compound, space group, case, method, remark, result, measured
orthorhombic magnesium molybdenum nitride (Mg₃MoN₄), Pmn2₁, -, r2SCAN meta-GGA, -, formation enthalpy -1.0 eV atom⁻¹, -
monoclinic Sc₃CO₂, C2/m, -, derived from r²SCAN and from the RPA on formation and cohesion (on r²SCAN's orbitals), -, absolute deviation of the functional's formation energy E_f from the RPA value 0.04 eV atom⁻¹, -
orthorhombic magnesium manganese oxide (Mg₁₁Mn₂O₁₃), Immm, -, r²SCAN+U, -, total magnetic moment per atom 0.0 μB/atom, -
tetragonal Ti₃Ir₃Al₂ intermetallic, P4/mmm, -, r2SCAN meta-GGA, -, modulus of rigidity 102 GPa; Young's modulus 261 GPa, -
orthorhombic BaSi₂O₂N₂, Pbcn, -, HSE06 hybrid DFT, -, calculated electronic band gap 4.5 eV, BaSi2O2N2 (phase not stated): band gap = 6.6 eV
cubic lithium copper telluride (LiCuTe), F-43m, -, r2SCAN meta-GGA, -, total magnetic moment per atom 0.0 μB/atom, -
triclinic AgIn₂Te₃I, P1, -, r²SCAN+rVV10, -, volume 35 Å^3/atom, -
Mn5Ga2B2, Cmce, -, PBEsol+DMFT at 600 K with a fixed double counting, -, "spectral weight on magnetic ions normalised to the total at the poorer edge of the DMFT energy gap, assigned 0 if there is no gap or a broad band sets it 0.00 %; mean long-time local moment on manganese in dynamical mean-field theory 1.70 Bohr magnetons", -
Bi2FeO6, P321, -, r²SCAN+U, -, "energy lowering from the trial's own spin structure to the most stable one found, whether collinear or non-collinear 0.0 meV per magnetic atom; frozen-geometry noncollinear (NCL) energy gain 0.0 meV per magnetic atom; energy gain of noncollinear order over the lowest collinear state 0.0 meV per magnetic atom; stabilisation energy of non-coplanar magnetic order with respect to the lowest-energy planar or collinear order 0.0 meV per magnetic atom; EFM − E_min (minimum over collinear and non-collinear orders) 0.0 meV per magnetic atom; net magnetization μ₀M with unconstrained spin directions 0.45 T", -
Ba2LaSbO6, R-3, -, HSE06 hybrid DFT, -, total magnetic moment per atom 0.0 μB/atom, -
monoclinic Li₂SO₄·H₂O, P2₁, -, HSE06 hybrid DFT, -, calculated minimum vertical gap between the valence and conduction bands 7.84 eV, -
monoclinic Ag₂ZnSiO₄, Pc, -, r²SCAN+rVV10, -, formation enthalpy -1.6 eV atom⁻¹, -
forsterite (Mg2SiO4), Pnma, -, r2SCAN meta-GGA, -, formation enthalpy -3.1 eV atom⁻¹, "formation enthalpy = -2178.5 kJ/mol (forsterite, 298 K)"
orthorhombic titanium iron arsenide (TiFeAs), Pnma, -, r2SCAN meta-GGA, -, modulus of rigidity 79 GPa; Young's modulus 200 GPa, -
monoclinic cerium chromium nitride (CeCrN₂), P2₁/c, -, r2SCAN meta-GGA, -, volume 12 Å^3/atom, -
monoclinic Li₄P₂O₈·4H₂O, P2₁/c, -, the RPA on the volume (on r²SCAN's orbitals), -, RPA equilibrium volume 9.40 Å^3/atom, -
tetragonal zirconium chromium antimonide (Zr₅CrSb₂), I4/mcm, -, r2SCAN meta-GGA, -, formation enthalpy -0.5 eV atom⁻¹, -
monoclinic titanium oxide (Ti₅O₂), C2/c, (112) surface, r2SCAN meta-GGA, -, work function 3.9 eV, -
monoclinic LiBH₃, C2/m, -, r2SCAN meta-GGA, -, modulus of rigidity 21 GPa; Young's modulus 52 GPa, -
tetragonal ordered ZnGe₀.₅Si₀.₅P₂, I-4, (102) surface, r2SCAN meta-GGA, -, E_surf 1.0 J/m^2, -
tetragonal molybdenum silicide (Mo₃Si₄), I4/mmm, (112) surface, r2SCAN meta-GGA, -, E_surf 2.4 J/m^2, -
orthorhombic lutetium nickel carbide (LuNiC₂), Amm2, "(211) surface, spin polarisation off", r2SCAN meta-GGA, -, E_surf 1.9 J/m^2, -
rhombohedral rubidium strontium beryllium hydride (Rb₂SrBe₂H₈), R-3m, -, r2SCAN meta-GGA, -, average H₂ desorption energy for complete release 1.39 eV per molecule; maximum mass loss as H₂ 2.83 %, -
Na3AlAs2, Ibam, (141) surface, r2SCAN meta-GGA, -, E_surf 0.5 J/m^2, -
cubic SrPt₂ intermetallic, Fd-3m, -, r2SCAN meta-GGA, -, calculated electronic band gap 0.0 eV, "band gap = 0 eV (C15, a metal, no gap)"
monoclinic barium gold oxide (BaAuO₂), C2/m, (110) surface, r2SCAN meta-GGA, -, ionisation energy 2.7 eV, -
cubic magnesium rhodium antimonide (MgRhSb), F-43m, (331) surface, r2SCAN meta-GGA, -, E_surf 1.1 J/m^2, -
orthorhombic iron nickel boride (Fe₂NiB), Pnma, (121) surface, r2SCAN meta-GGA, -, E_surf 2.5 J/m^2, -
orthorhombic Ge₃Se₄, P2₁2₁2₁, -, r²SCAN+rVV10, -, bulk elastic modulus 19 GPa, -
Pr2Co3RuGe4, P-4m2, -, r2SCAN meta-GGA, 4f moments left out, total magnetic moment per atom 0.0 μB/atom, -
orthorhombic barium aluminum sulfide (BaAl₄S₇), Pmn2₁, -, r²SCAN+rVV10, -, calculated electronic band gap 3.5 eV, -
KZn2(HPO4)(PO4), P-1, (001) surface, r2SCAN meta-GGA, -, E_surf 0.3 J/m^2, -